DFT results

HSE06 predicts that Ca$_{3}$Al$_{2}$P$_{4}$ (C2/c) has a calculated minimum direct energy gap of 1.90 eV.